Relaxed structures from a DFT study of SiHI2 adsorbed on Si-terminated PtSi(011) (axes b < a < c) precovered with 10.1 F per nm²

They can include metastable forms and reference structures, such as a clean host or a free molecule. Learned potentials proposed many of the starting structures, and made any amorphous part.

A slab (F16HI2Pt48Si49), relaxed in rev-vdW-DF2 with the first 48 atoms held:
116
Lattice="13.2958 0 0 -5.9615 11.8844 0 0 0 25" pbc="T T F"
Si 6.135 1.099 6
Si 12.101 1.52 6
Si 1.321 4.07 6
Si 7.286 4.491 6
Si -3.494 7.041 6
Si 2.472 7.462 6
Si 4.988 10.012 6
Si -2.342 10.433 6
Pt 3.877 0.831 6.859
Pt 8.06 2.352 6.859
Pt -0.938 3.802 6.859
Pt 3.245 5.323 6.859
Pt 7.544 6.773 6.859
Pt -1.569 8.294 6.859
Pt 2.729 9.744 6.859
Pt 6.912 11.265 6.859
Pt 10.164 0.376 7.21
Pt 1.167 1.826 7.21
Pt 5.35 3.347 7.21
Pt 9.648 4.797 7.21
Pt 0.535 6.318 7.21
Pt 4.834 7.768 7.21
Pt -4.279 9.289 7.21
Pt 0.019 10.739 7.21
Si 7.906 0.108 8.069
Si 10.422 2.658 8.069
Si 3.091 3.079 8.069
Si 5.607 5.629 8.069
Si -1.723 6.051 8.069
Si 0.793 8.601 8.069
Si 6.758 9.022 8.069
Si -4.021 11.572 8.069
Si 4.608 0.151 9.099
Si 7.124 2.701 9.099
Si -0.206 3.122 9.099
Si 2.31 5.672 9.099
Si 8.275 6.093 9.099
Si -2.505 8.643 9.099
Si 3.461 9.065 9.099
Si 5.977 11.615 9.099
Pt 0.567 0.984 9.958
Pt 4.866 2.433 9.958
Pt 9.049 3.955 9.958
Pt 0.051 5.405 9.958
Pt 4.234 6.926 9.958
Pt 8.533 8.376 9.958
Pt -0.58 9.897 9.958
Pt 3.719 11.347 9.958
Pt 6.939 0.423 10.182
Pt 2.092 3.418 10.197
Pt -2.645 6.401 10.19
Pt 5.766 9.374 10.195
Pt -3.251 10.882 10.228
Pt 11.187 2.033 10.277
Pt 6.366 4.916 10.267
Pt 1.529 7.922 10.32
Si 8.883 1.671 11.035
Si 4.074 4.584 11.014
Si 6.513 7.243 11.046
Si 2.791 1.312 11.123
Si -0.777 7.705 11.112
Si 7.823 10.546 11.103
Si -1.712 4.285 11.234
Si 1.766 10.193 11.174
Si 5.517 1.471 12.144
Si 3.039 7.024 12.209
Si -0.531 1.056 12.261
Si 9.151 7.671 12.285
Si 7.963 4.061 12.366
Si 4.066 10.366 12.494
Pt 0.061 11.072 12.61
Pt 10.401 0.761 12.739
Pt 9.885 5.372 12.671
Pt 0.676 6.494 12.789
Pt 5.039 8.159 12.945
Pt 7.745 1.837 13.021
Pt 5.598 3.811 12.966
Pt 2.885 4.761 13.01
Pt 6.47 10.611 12.982
Pt 1.344 2.196 13.068
Pt 7.176 6.317 13.1
Pt -1.896 7.882 13.111
Pt 3.581 0.435 13.167
Pt -4.004 9.949 13.252
Pt -1.518 3.24 13.433
Pt 2.141 9.153 13.369
Si 0.531 4.371 13.894
Si 4.845 5.906 13.939
Si -1.614 10.089 13.95
Si 7.341 8.617 14.054
Si 4.395 2.368 14.467
Si 1.504 0.239 14.553
Si 10.609 4.803 14.799
Si 1.134 7.55 14.826
Si 10.572 1.695 14.884
F -5.851 11.75 15.295
Si 2.262 10.364 15.364
F 1.402 11.709 15.394
F 5.453 1.723 15.486
F 9.127 1.978 15.532
F 3.379 3.093 15.476
F 0.692 4.437 15.499
F 4.731 5.96 15.535
F -1.339 10.198 15.53
F -1.754 5.833 15.586
F 3.772 10.849 15.611
F 2.171 6.781 15.765
F -0.087 7.878 15.793
F 2.34 0.541 15.903
F 9.467 4.517 15.879
F 11.38 1.142 16.134
Si 7.496 7.923 16.328
H 7.339 6.441 16.377
F 1.888 9.595 16.713
I -3.568 8.49 17.132
I 5.705 8.967 17.604

A slab (F16HI2Pt48Si49), relaxed in rev-vdW-DF2 with the first 48 atoms held:
116
Lattice="13.2958 0 0 -5.9615 11.8844 0 0 0 25" pbc="T T F"
Si 6.135 1.099 6
Si 12.101 1.52 6
Si 1.321 4.07 6
Si 7.286 4.491 6
Si -3.494 7.041 6
Si 2.472 7.462 6
Si 4.988 10.012 6
Si -2.342 10.433 6
Pt 3.877 0.831 6.859
Pt 8.06 2.352 6.859
Pt -0.938 3.802 6.859
Pt 3.245 5.323 6.859
Pt 7.544 6.773 6.859
Pt -1.569 8.294 6.859
Pt 2.729 9.744 6.859
Pt 6.912 11.265 6.859
Pt 10.164 0.376 7.21
Pt 1.167 1.826 7.21
Pt 5.35 3.347 7.21
Pt 9.648 4.797 7.21
Pt 0.535 6.318 7.21
Pt 4.834 7.768 7.21
Pt -4.279 9.289 7.21
Pt 0.019 10.739 7.21
Si 7.906 0.108 8.069
Si 10.422 2.658 8.069
Si 3.091 3.079 8.069
Si 5.607 5.629 8.069
Si -1.723 6.051 8.069
Si 0.793 8.601 8.069
Si 6.758 9.022 8.069
Si -4.021 11.572 8.069
Si 4.608 0.151 9.099
Si 7.124 2.701 9.099
Si -0.206 3.122 9.099
Si 2.31 5.672 9.099
Si 8.275 6.093 9.099
Si -2.505 8.643 9.099
Si 3.461 9.065 9.099
Si 5.977 11.615 9.099
Pt 0.567 0.984 9.958
Pt 4.866 2.433 9.958
Pt 9.049 3.955 9.958
Pt 0.051 5.405 9.958
Pt 4.234 6.926 9.958
Pt 8.533 8.376 9.958
Pt -0.58 9.897 9.958
Pt 3.719 11.347 9.958
Pt -2.689 6.413 10.149
Pt 6.933 0.419 10.2
Pt 11.18 2.005 10.243
Pt 2.101 3.421 10.188
Pt 5.795 9.372 10.214
Pt -3.258 10.865 10.225
Pt 6.37 4.925 10.282
Pt 1.508 7.904 10.352
Si 4.08 4.592 10.988
Si 2.819 1.288 11.087
Si 8.894 1.648 11.056
Si -1.845 4.293 11.109
Si 6.621 7.257 11.103
Si -0.805 7.673 11.076
Si 1.736 10.192 11.161
Si 7.923 10.406 11.237
Si 5.532 1.417 12.139
Si -0.49 1.058 12.238
Si 3.049 7.068 12.184
Si 7.924 4.08 12.339
Si 4.12 10.479 12.398
Pt 9.817 5.439 12.686
Pt 0.061 11.025 12.678
Pt 10.426 0.905 12.813
Pt 5.551 3.768 12.944
Pt 5.037 8.193 12.916
Pt 7.751 1.876 13.037
Pt 1.431 2.166 13.008
Pt 2.877 4.834 12.976
Pt 0.625 6.542 12.951
Pt 6.476 10.666 13.022
Pt -1.934 7.956 13.134
Pt 3.585 0.383 13.156
Pt -1.271 3.3 13.22
Pt 7.133 6.267 13.192
Pt 2.232 9.222 13.348
Pt -4.063 9.915 13.526
Si -1.447 5.641 13.929
Si 4.826 5.899 13.934
Si 9.165 7.424 13.899
Si 0.796 4.228 14.042
Si -1.631 10.136 14.075
Si 7.039 8.702 14.297
Si 4.421 2.302 14.465
Si 1.458 0.27 14.572
Si 10.536 2.249 14.769
Si 1.27 7.697 14.903
F 7.785 0.214 15.166
Si 2.422 10.601 15.23
F 0.006 0.209 15.3
F 9.298 3.119 15.313
F 5.484 1.623 15.457
F 3.444 3.034 15.5
F -1.581 5.732 15.524
F 4.75 5.936 15.532
F 9.373 7.114 15.48
F 3.97 10.849 15.549
F 0.82 4.316 15.644
F -1.405 10.182 15.661
F 2.276 6.896 15.846
F 2.328 0.575 15.901
F 0.037 8.008 15.857
F 11.105 1.614 16.11
F 1.798 10.015 16.578
Si 7.015 8.257 16.686
H 7.295 6.807 16.859
I -4.497 9.629 17.644
I 4.898 8.673 17.819

A slab (F16HI2Pt48Si49), relaxed in rev-vdW-DF2 with the first 48 atoms held:
116
Lattice="13.2958 0 0 -5.9615 11.8844 0 0 0 25" pbc="T T F"
Si 6.135 1.099 6
Si 12.101 1.52 6
Si 1.321 4.07 6
Si 7.286 4.491 6
Si -3.494 7.041 6
Si 2.472 7.462 6
Si 4.988 10.012 6
Si -2.342 10.433 6
Pt 3.877 0.831 6.859
Pt 8.06 2.352 6.859
Pt -0.938 3.802 6.859
Pt 3.245 5.323 6.859
Pt 7.544 6.773 6.859
Pt -1.569 8.294 6.859
Pt 2.729 9.744 6.859
Pt 6.912 11.265 6.859
Pt 10.164 0.376 7.21
Pt 1.167 1.826 7.21
Pt 5.35 3.347 7.21
Pt 9.648 4.797 7.21
Pt 0.535 6.318 7.21
Pt 4.834 7.768 7.21
Pt -4.279 9.289 7.21
Pt 0.019 10.739 7.21
Si 7.906 0.108 8.069
Si 10.422 2.658 8.069
Si 3.091 3.079 8.069
Si 5.607 5.629 8.069
Si -1.723 6.051 8.069
Si 0.793 8.601 8.069
Si 6.758 9.022 8.069
Si -4.021 11.572 8.069
Si 4.608 0.151 9.099
Si 7.124 2.701 9.099
Si -0.206 3.122 9.099
Si 2.31 5.672 9.099
Si 8.275 6.093 9.099
Si -2.505 8.643 9.099
Si 3.461 9.065 9.099
Si 5.977 11.615 9.099
Pt 0.567 0.984 9.958
Pt 4.866 2.433 9.958
Pt 9.049 3.955 9.958
Pt 0.051 5.405 9.958
Pt 4.234 6.926 9.958
Pt 8.533 8.376 9.958
Pt -0.58 9.897 9.958
Pt 3.719 11.347 9.958
Pt 6.933 0.411 10.185
Pt 11.202 1.953 10.248
Pt -2.705 6.383 10.175
Pt 1.568 7.898 10.197
Pt 5.765 9.367 10.156
Pt 2.07 3.425 10.273
Pt 6.338 4.953 10.29
Pt -3.296 10.865 10.264
Si 8.94 1.589 10.939
Si -0.685 7.531 10.99
Si 7.696 10.599 10.962
Si 2.881 1.332 11.073
Si -1.929 4.248 11.121
Si 4.07 4.65 11.072
Si 6.593 7.271 11.11
Si 1.844 10.144 11.217
Si -1.747 9.962 12.146
Si 7.87 4.064 12.154
Si 0.52 4.541 12.33
Si 3.185 6.954 12.663
Pt 5.563 3.617 12.802
Pt 5.016 8.383 12.807
Pt -4.218 9.567 12.815
Pt 7.668 1.746 12.918
Pt 9.809 5.176 12.87
Pt 0.816 6.879 12.855
Pt -2.032 7.748 12.889
Pt 0.233 11.15 12.928
Pt 3.567 0.226 13.01
Pt 10.35 0.741 12.965
Pt 2.82 4.661 13.049
Pt 1.307 2.088 13.09
Pt 6.594 10.845 13.066
Pt -1.339 3.362 13.348
Pt 7.158 6.291 13.253
Pt 2.28 9.192 13.742
Si 5.392 1.499 13.851
Si 9.62 2.945 13.893
Si -0.133 8.867 13.927
Si -4.536 11.67 13.949
Si 7.087 8.596 13.974
Si 4.402 10.349 14.017
Si 12.486 1.212 14.067
Si 9.279 7.182 14.063
Si 2.304 11.645 14.141
Si 6.011 4.85 14.775
Si 2.343 3.273 14.894
F 5.647 1.372 15.431
F -0.736 8.958 15.411
F 9.299 2.826 15.454
Si -1.331 4.408 15.513
F -0.324 5.653 15.53
F -4.388 11.501 15.532
F 12.465 0.958 15.648
F 4.695 5.215 15.611
F 9.333 7.381 15.648
F 7.081 8.865 15.551
F 4.76 10.54 15.577
F 8.277 0.158 15.687
F 3.389 2.379 15.699
F 6.927 4.125 15.862
F 10.577 5.088 15.913
F 1.439 3.805 16.09
Si 2.247 8.415 16.141
H 1.482 7.14 16.174
F -1.029 3.454 16.741
I 4.366 7.88 17.272
I 1.144 9.907 17.77

A slab (F16Pt48Si48), relaxed in rev-vdW-DF2 with the first 48 atoms held:
112
Lattice="13.2958 0 0 -5.9615 11.8844 0 0 0 25" pbc="T T F"
Si 6.135 1.099 6
Si 12.101 1.52 6
Si 1.321 4.07 6
Si 7.286 4.491 6
Si -3.494 7.041 6
Si 2.472 7.462 6
Si 4.988 10.012 6
Si -2.342 10.433 6
Pt 3.877 0.831 6.859
Pt 8.06 2.352 6.859
Pt -0.938 3.802 6.859
Pt 3.245 5.323 6.859
Pt 7.544 6.773 6.859
Pt -1.569 8.294 6.859
Pt 2.729 9.744 6.859
Pt 6.912 11.265 6.859
Pt 10.164 0.376 7.21
Pt 1.167 1.826 7.21
Pt 5.35 3.347 7.21
Pt 9.648 4.797 7.21
Pt 0.535 6.318 7.21
Pt 4.834 7.768 7.21
Pt -4.279 9.289 7.21
Pt 0.019 10.739 7.21
Si 7.906 0.108 8.069
Si 10.422 2.658 8.069
Si 3.091 3.079 8.069
Si 5.607 5.629 8.069
Si -1.723 6.051 8.069
Si 0.793 8.601 8.069
Si 6.758 9.022 8.069
Si -4.021 11.572 8.069
Si 4.608 0.151 9.099
Si 7.124 2.701 9.099
Si -0.206 3.122 9.099
Si 2.31 5.672 9.099
Si 8.275 6.093 9.099
Si -2.505 8.643 9.099
Si 3.461 9.065 9.099
Si 5.977 11.615 9.099
Pt 0.567 0.984 9.958
Pt 4.866 2.433 9.958
Pt 9.049 3.955 9.958
Pt 0.051 5.405 9.958
Pt 4.234 6.926 9.958
Pt 8.533 8.376 9.958
Pt -0.58 9.897 9.958
Pt 3.719 11.347 9.958
Pt 6.932 0.417 10.198
Pt 2.104 3.417 10.191
Pt -2.693 6.409 10.16
Pt 5.795 9.362 10.21
Pt -3.249 10.865 10.223
Pt 11.177 2.017 10.251
Pt 6.365 4.92 10.276
Pt 1.508 7.903 10.361
Si 4.08 4.591 10.995
Si 2.827 1.287 11.097
Si 8.888 1.653 11.052
Si -1.853 4.304 11.138
Si 6.607 7.251 11.09
Si -0.808 7.676 11.091
Si 1.722 10.19 11.169
Si 7.909 10.441 11.174
Si 5.545 1.432 12.132
Si -0.494 1.103 12.233
Si 3.049 7.066 12.185
Si 7.926 4.113 12.335
Si 4.059 10.52 12.422
Pt 9.801 5.473 12.742
Pt 0.113 11.055 12.721
Pt 10.409 0.933 12.823
Pt 6.418 10.712 12.924
Pt 7.756 1.906 13.037
Pt 1.451 2.159 13.023
Pt 5.562 3.78 12.957
Pt 2.884 4.834 12.986
Pt 0.627 6.54 12.956
Pt 5 8.213 12.967
Pt 3.623 0.385 13.163
Pt -1.263 3.305 13.244
Pt 7.129 6.311 13.206
Pt -1.94 7.925 13.164
Pt 2.231 9.217 13.374
Pt -4.03 9.943 13.446
Si 7.167 8.742 13.941
Si -1.436 5.629 13.96
Si 4.823 5.901 13.955
Si 9.206 7.411 14.032
Si 0.812 4.22 14.059
Si -1.593 10.116 14.063
Si 4.494 2.273 14.481
Si 1.497 0.253 14.564
Si 10.532 2.246 14.788
Si 1.257 7.689 14.917
F 0.03 0.125 15.246
F 8.069 0.113 15.304
F 9.314 3.129 15.35
Si 2.551 10.454 15.345
F 5.598 1.603 15.437
F 3.502 2.958 15.531
F 4.746 5.969 15.548
F -1.59 5.725 15.554
F 9.238 7.236 15.634
F 0.839 4.314 15.66
F -1.443 10.148 15.656
F 4.108 10.48 15.702
F 2.332 0.479 15.924
F 2.267 6.897 15.859
F 0.011 7.985 15.856
F 11.096 1.556 16.104
F 1.832 9.875 16.645
